Compound	Symmetry	Theory	Result
AgAuC4S4O12F12	C2/c	r2SCAN+rVV10 shifted to the HSE06 gap	589 nm refractive index for polarization 19° off the c-axis 1.57; principal refractive index at 589 nm (31° from a) 1.71; nb(589 nm) 1.72
C5H6O3	P2_12_12_1, no. 19	r2SCAN+rVV10 shifted to the HSE06 gap	refractive index at 589 nm for light polarized along a 1.60; nb(589 nm) 1.55; RI at 589 nm (along c) 1.70
ZrTiIn2	P4/mmm	DFT-r2SCAN	Zr 4d partial density of states at the Fermi level per eV per Zr atom 1.01; Ti 3d partial density of states at the Fermi level per eV per Ti atom 0.99; In 5s partial density of states at the Fermi level per eV per In atom 0.016; In 5p partial density of states at the Fermi level per eV per In atom 0.15
NiPt2Si	Fmmm, no. 69	DFT-r2SCAN	density of states at the Fermi energy including spin-orbit interaction 0.23 per eV per atom; E_coh with spin-orbit coupling 5.37 eV atom⁻¹